Computed values

SevenNet-0 (machine-learned potential) predicts that tetragonal Fe<sub>2</sub>MnNi<sub>4</sub>Pd in #123 (remark: without LO-TO splitting) has a highest optical phonon frequency at Γ of 272 cm-1. r²SCAN+D3(BJ) gives CaMgTi4O10 in Amm2 (-0.5% uniaxial strain along [001]) a mean atomic volume of 14 A^3/atom. WC gives tetragonal FeMnSn<sub>2</sub> in #123 (remark: not the ground state) a calculated electronic band gap of 0.0 eV. MACE-MPA-0 (machine-learned potential) gives orthorhombic Cu<sub>2</sub>La<sub>2</sub>O<sub>5</sub> in #55 (+1.2% biaxial strain in the (001) plane) an energy difference ΔE with respect to the unstrained lattice of 2.161 meV/atom and an average of the two in-plane principal stresses (tension taken as positive) of 2.237 GPa.